Calculated properties

Q: What does r2SCAN+rVV10 give for WNbS4 (P-6m2)?
A: The electronic density of states near the Fermi level (within about 0.4 eV) is 0.366 states/eV per atom.

Task: estimate the r2SCAN meta-GGA result for Hg substituting for In in InGa3Al2As6 (P1) (1 in 4).
Answer: unit cell dimension a 4.042 Å, cell length b 7.041 Å, c lattice constant 10.77 Å, doped-site bond distance d_avg, averaged over the 4 nearest neighbours 2.588 Å and per-atom volume change ΔV/V0 -0.157 %

Q: What does DFT (PBEsol) give for SrAgAl2Si (Imm2)?
A: The bulk modulus K is 71 GPa.

Q: What does HSE06 hybrid DFT give for BaAuGa2 (R-3m) (remark: doubtful: it includes the strain energy of another functional's geometry)?
A: The ΔHf is -0.51 eV/atom.

Task: estimate the DFT (PBEsol) result for RbTl4AgO2S (P4/mmm).
Answer: ΔHf -0.36 eV/atom

Q: What does HSE06 hybrid DFT give for Ti substituting for U in LiCaUF8 (I-4) (1 in 4) (remark: doubtful: it includes the strain energy of another functional's geometry)?
A: The ΔE_sub is 6.13 eV.

Q: What does r2SCAN meta-GGA give for a neutral V-on-Fe antisite in Ta2VFe3 (R-3m) (24-atom cell) (remark: doubtful)?
A: The electronic density of states near the Fermi level (within about 0.4 eV) is 0.804 states/eV per atom, the spin polarisation in the vicinity of the Fermi level is 20.51 %, the net spin magnetic moment per cell is 20.1 μ_B and the maximum local spin moment is 2.345 μ_B.

Q: What does DFT-LDA give for the neutral v_{Ti} defect (site 2 of 2) in ordered Zr0.5Ti1.5N (Amm2) (24-atom cell)?
A: The electronic density of states near the Fermi level (within about 0.4 eV) is 0.645 states/eV per atom.

Task: estimate the DFT-LDA result for HgGa2Se2 (C2/m).
Answer: volume per atom 25.0 A^3/atom

Task: estimate the MACE-MPA-0 (machine-learned potential) result for Zr12ON3 (P312).
Answer: bulk modulus K 127 GPa

Task: estimate the HSE06 hybrid DFT result for BaN3Cl (P2_1/m).
Answer: ΔHf -0.92 eV/atom

Task: estimate the mBEEF result for the neutral v_{Cl} defect (site 2 of 2) in molybdenum dioxydichloride (Cc) (30-atom cell, from the pure elements) (remark: doubtful: it includes the strain energy of another functional's geometry).
Answer: formation energy 1.42 eV

Q: What does WC give for Fe4Rh5Zn (P4/mmm)?
A: The magnetic moment is 1.72 μB per atom.

Task: estimate the r2SCAN+SOC result for the K_{Y} defect in AlB2-type yttrium diboride (P6/mmm) (1 in 8).
Answer: ΔE_sub 5.29 eV

Q: What does HSE12 give for the Cr_{B} defect in cubic boron arsenide (1 in 27)?
A: The computed largest eigenvalue gap in the neighborhood of the Fermi level is 0.376 eV, the computed occupied-unoccupied gap is 0.000 eV, the net spin magnetic moment per cell is 3 μ_B and the maximum local spin moment is 3.334 μ_B.
In the lab, undoped BAs (zincblende, F-43m) shows a band gap of 1.82 eV.

Q: What does DFT (PBEsol) give for Sc4GaAl2N7 (Cm)?
A: The computed largest eigenvalue gap in the neighborhood of the Fermi level is 0.692 eV and the computed occupied-unoccupied gap is 0.692 eV.

Q: What does DFT-LDA give for Nb2WSi2 (P4/mbm)?
A: The ΔHf is -0.53 eV/atom.

Task: estimate the DFT (PBEsol) result for CaPt2AlGe (P4/nmm).
Answer: ΔHf -0.92 eV/atom

Q: What does SevenNet-0 (machine-learned potential) give for Ca2NbN3 (C2/c)?
A: The bulk modulus K is 114 GPa.

Task: estimate the r2SCAN meta-GGA result for the Sb_{Nb} defect in 1T-niobium disulphide (P-3m1) (1 in 9).
Answer: electronic density of states near the Fermi level (within about 0.4 eV) 0.439 states/eV per atom

Q: What does SevenNet-l3i5+D3(BJ) (machine-learned potential) give for WMo2S6 (Cm)?
A: The volume per atom is 17.3 A^3/atom.

Task: estimate the DFT (PBEsol) result for the (110) surface of Zr2AuAg (P4mm) (9.8 Å film).
Answer: vacuum work function 4.20 eV

Q: What does r2SCAN+rVV10 give for the Cl_{O} defect in LaCr4Cu3O12 (Im-3) (1 in 24) (remark: doubtful: it includes the strain energy of another functional's geometry)?
A: The ΔE_sub is 2.78 eV.

Q: What does r2SCAN meta-GGA give for the Ag_{Cu} defect (site 2 of 2) in copper(II) tantalate (Immm) (1 in 4)?
A: The ΔE_sub is 1.43 eV.

Q: What does SOGGA give for the (110) surface of Ti2CoZn (P4/mmm) (6.3 Å film)?
A: The magnetic moment is 0.12 μB per atom.

Q: What does DFT (PBEsol) give for the neutral v_{Sn} defect (4-fold site) in Sr2Ir4ZnSn3 (P-4m2) (30-atom cell)?
A: The electronic density of states near the Fermi level (within about 0.4 eV) is 0.532 states/eV per atom.

Q: What does DFT (PBEsol) give for the (101) surface of Z-phase NbCrN (11.1 Å film)?
A: The electronic density of states near the Fermi level (within about 0.2 eV) is 0.590 states/eV per atom.

Q: What does OFR2 give for TaNb2Si4Ge2 (P1)?
A: The volume per atom is 14.9 A^3/atom.

Task: estimate the DFT (PBEsol) result for In3Ga2As3Sb2 (Imm2).
Answer: elastic Debye temperature θD 234.4 K

Q: What does DFT (PBEsol) give for the Mn_{V} defect in SrVO2H (P4/mmm) (1 in 8) (remark: doubtful)?
A: The electronic density of states near the Fermi level (within about 0.4 eV) is 0.403 states/eV per atom, the spin polarisation in the vicinity of the Fermi level is -0.24 %, the net spin magnetic moment per cell is 6.472 μ_B and the maximum local spin moment is 2.502 μ_B.

Task: estimate the r2SCAN meta-GGA result for the Al_{Pt} defect in Ta5VPt2 (P-4m2) (1 in 8).
Answer: ΔE_sub 0.83 eV

Task: estimate the HSE06 hybrid DFT result for the (001) surface of LaRhBN (P4/nmm) (7.5 Å film).
Answer: vacuum work function 1.76 eV